Computed values

ordered Hf₀.₅Zr₀.₅O₂ (Pc), (V_Zr–Hᵢ) defect complex, polar orthorhombic phase, Hf and Zr in alternate (001) planes, charge -3, C1 symmetry, local vibrational mode: the highest of 2, mainly a stretch of O-H; DFT (r2SCAN); harmonic wavenumber ν̃: 3713 cm-1; harmonic frequency with the defect's H replaced by D: 2703 cm-1; ω_harm (¹⁶O→¹⁸O, one O at 0.97 Å from defect H): 3700 cm-1
fluorinated hexagonal La2O3(0001), with 15.0 F per nm², band of the skeletal bend at La bonded to five F and three O (mixed with the antisymmetric La-O stretch of O bonded to three La; the higher in wavenumber of 2 such; one mode per cell), cell area 1.2 nm²; r²SCAN+rVV10 (remark: such values missed their lab check in r2SCAN+rVV10; one of several forms of this termination); band position (harmonic approximation): 483 cm-1
α-cristobalite SiO₂(101) surface with 4.9 single silanol groups per nm², loss peak (mostly the O-H stretch of weakly hydrogen-bonded OH bonded to Si) in the infrared difference spectrum (after less before, reacting groups only, field normal to the surface, 20 cm-1 line width) of the step Mo(CO)6 → Mo(CO)5* + CO, cell area 1.6 nm²; r²SCAN+rVV10 (remark: such values missed their lab check in r2SCAN+rVV10; the product may have lower forms); band position (harmonic approximation): 3693 cm-1
H-saturated Si(100)-2×1 (two H per dimer, one on each Si), band of the antisymmetric Ru-C stretch of CH bonded to two C and Ru (mixed with the skeletal bend at CH bonded to two C and Ru; one mode per cell) at the reacting site after the step Si-H* + RuCp2 → Si-Ru(C5H5)* + CpH, cell area 1.2 nm²; r²SCAN+rVV10 (remark: the product may have lower forms); band position (harmonic approximation): 385 cm-1; vibrational wavenumber in the harmonic approximation with hydrogen exchanged for deuterium: 364 cm-1
β-Si3N4(0001) with 6.0 NH2 and 6.0 NH per nm², band of the bend of NH bonded to two Si (one mode per cell) at the reacting site before the step N-MoF5* + N2H4 → N-MoF4(NHNH2)* + HF (earlier: MoF6 binds at N-H and loses F as HF; one surface proton had also moved), 1.5 nm² cell; rev-vdW-DF2 (remark: such values missed their lab check in r2SCAN+rVV10); band position (harmonic approximation): 1201 cm-1
monoclinic HfO2 (P21/c), interstitial H next to interstitial O, charge -1, C1 symmetry, local vibrational mode: the 2nd highest of 3, a bend or wag of H across its bond to O; RPBE at r²SCAN's lattice; harmonic wavenumber ν̃: 994 cm-1
bare Ru(0001) surface, band of the symmetric C-H stretch of CH3 bonded to O (one mode per cell) at the reacting site before the step OMe* + H* → MeOH (earlier: MeOH dissociates at a bond to H), cell area 1.0 nm²; DFT (PBEsol) (remark: such values missed their lab check in r2SCAN+rVV10); band position (harmonic approximation): 2934 cm-1
α-Al₂O₃ (R3̄c), (Hᵢ–Hᵢ) defect complex, charge +2, C1 symmetry, local vibrational mode: the 3rd highest of 6, a bend or wag of H across its bond to O; PBEsol at r²SCAN's lattice; harmonic wavenumber ν̃: 1261 cm-1
bare Mo(110) surface, band of the up-and-down vibration of H bonded to three Mo (mixed with the in-plane vibration of H bonded to three Mo; one mode per cell) at the reacting site before the step F* + H* → HF (earlier: HF dissociates at a bond to H), cell area 1.1 nm²; DFT (PBEsol) (remark: such values missed their lab check in r2SCAN+rVV10); band position (harmonic approximation): 1152 cm-1
(2×1)-reconstructed Si₀.₅Ge₀.₅(001) surface terminated with hydrogen except at the reaction site, band of the rock of SiH3 bonded to Si (mixed with the motion of the slab's own bonds; 4 modes per cell) at the reacting site after the step Si2H6(g) → SiH3* + SiH3* (at the two atoms of one dimer (bare Si and bare Si)), cell area 2.5 nm²; r²SCAN+rVV10 (remark: the product may have lower forms); harmonic vibrational frequency (intensity-weighted average): 516 cm-1; vibrational wavenumber in the harmonic approximation with hydrogen exchanged for deuterium: 409 cm-1
AlN(10-10), with one F on each top Al and one H on each top N, band of the N-H stretch of weakly hydrogen-bonded NH bonded to three Al (6 modes per cell), cell area 0.9 nm²; r²SCAN+rVV10; harmonic vibrational frequency (intensity-weighted average): 3361 cm-1; vibrational wavenumber in the harmonic approximation with hydrogen exchanged for deuterium: 2454 cm-1
hexagonal GaN, (As_N–P_N) defect complex, charge +2, C1 symmetry, local vibrational mode: the highest of 2, in a phonon gap; PBEsol at r²SCAN's lattice (remark: its lab check passed, but had no case like this); harmonic wavenumber ν̃: 449 cm-1
cubic Y₂O₃, (Al_Y–Si_Y) defect complex, charge -1, C1 symmetry, local vibrational mode: the highest of 5 found about its light atoms; DFT (r2SCAN) (remark: its lab check passed, but had no case like this; the structure may be metastable in r2SCAN); harmonic wavenumber ν̃: 714 cm-1; harmonic vibrational frequency with silicon-30 substituted for the defect's silicon-28 atom: 711 cm-1
gaseous TiClBr, name: bromochlorotitanium; ωB97X-D3(BJ); mode 1 harmonic frequency (4 modes sorted low to high): 18 cm-1; mode 2 harmonic frequency (4 modes sorted low to high): 22 cm-1; mode 3 harmonic frequency (4 modes sorted low to high): 258 cm-1; mode 4 harmonic frequency (4 modes sorted low to high): 457 cm-1
clean AlAs(110), band of the Al-As stretch of AsH bonded to Al and C (mixed with the motion of the slab's own bonds; one mode per cell) at the reacting site after the step AsH2C(CH3)3(g) → AsHC(CH3)3* + H* (at two bonded surface atoms (bare Al and bare As)), cell area 1.4 nm²; DFT (PBEsol) (remark: the product may have lower forms); band position (harmonic approximation): 351 cm-1
monoclinic ZrO₂ (P2₁/c), Hᵢ, charge +1, C1 symmetry, local vibrational mode: the 2nd highest of 2, a bend or wag of H across its bond to O; PBEsol at r²SCAN's lattice; harmonic wavenumber ν̃: 901 cm-1
gaseous AsOI⁺, doublet, cation of: iodooxoarsenic; ωB97X-D3(BJ); mode 1 harmonic frequency (3 modes sorted low to high): 98 cm-1; mode 2 harmonic frequency (3 modes sorted low to high): 194 cm-1; mode 3 harmonic frequency (3 modes sorted low to high): 1138 cm-1
H-covered In0.5Ga0.5P(001)-2×2, band of the scissor of PH2 bonded to P (one mode per cell) at the reacting site after the step PH3(g) + H* → PH2* + H2(g) (at a surface P atom; with one H on each dimer), cell area 1.3 nm²; r²SCAN+rVV10 (remark: the product may have lower forms); band position (harmonic approximation): 1092 cm-1; vibrational wavenumber in the harmonic approximation with hydrogen exchanged for deuterium: 785 cm-1
H-covered 3C-SiC(001)-2×1, band of the Si-H stretch of SiH bonded to two C and Si (2 modes per cell) at the reacting site before the step CH3(g) + H* → CH4(g) (at a surface Si atom), cell area 1.5 nm²; r²SCAN+rVV10; harmonic vibrational frequency (intensity-weighted average): 2193 cm-1; Morse-corrected vibrational frequency: 2115 cm-1; vibrational wavenumber in the harmonic approximation with hydrogen exchanged for deuterium: 1577 cm-1
β-Ga₂O₃, (F_O–Hᵢ) defect complex, charge 0, at a 3-fold site of O, C1 symmetry, local vibrational mode: the highest of 3, mainly a stretch of Ga-H; PBEsol at r²SCAN's lattice (remark: rough, as the stretch pulls hard on its neighbours); harmonic wavenumber ν̃: 1727 cm-1
InGaZnO₄ (P2/m), (Al_Zn–Oᵢ) defect complex, Ga and Zn ordered in rows, charge +1, C1 symmetry, local vibrational mode: the 2nd highest of 4, an asymmetric Ga-O-Al stretch; HSE06 at r²SCAN's lattice (remark: its lab check passed, but had no case like this; may lie within the host's longitudinal optical band); harmonic wavenumber ν̃: 731 cm-1
gaseous GeHFCl⁺, singlet, cation of: chlorofluorogermyl radical; ωB97X-D3(BJ); mode 1 harmonic frequency (6 modes sorted low to high): 204 cm-1; mode 2 harmonic frequency (6 modes sorted low to high): 496 cm-1; mode 3 harmonic frequency (6 modes sorted low to high): 544 cm-1; mode 4 harmonic frequency (6 modes sorted low to high): 680 cm-1; mode 5 harmonic frequency (6 modes sorted low to high): 834 cm-1; mode 6 harmonic frequency (6 modes sorted low to high): 2282 cm-1